First-principles data

Calculations on hafnium replacing magnesium (Hf_{Mg}) in B1 magnesium oxide (charge +1, 1 unpaired electron) with r2SCAN meta-GGA yield a Hf–O interatomic distance (2 closest O neighbours) of 2.08 Å, a k_stretch(Hf–O) for the 2 nearest O atoms of 7.4 eV/Å², a Hf–O distance (3rd to 6th nearest O atoms) of 2.17 Å and a spring constant for stretching between hafnium and the 3rd to 6th closest oxygen atoms of 7.2 eV/Å².